| Formula | Space group | Case | Functional | Remark | ¹⁹⁷Au isotropic hyperfine coupling constant [MHz] | ¹⁹⁷Au anisotropic hyperfine coupling b (A_∥ = a + 2b) [MHz] |
|---|---|---|---|---|---|---|
| diamond cubic Si | Fd-3m | Au on Si's site, charge 0, spin 1/2, about C1 symmetry, nucleus: Au with 4 Si at 2.38 to 2.44 Å, part of the defect, 2.44 Å from the atom with the most spin | PBEsol on HSE06 geometries | transition-metal guests' couplings missed their lab check; not the lowest state that a search found; the ground state is unsure; the orbital term is left out, and may be large | -14.7 | -9.48 |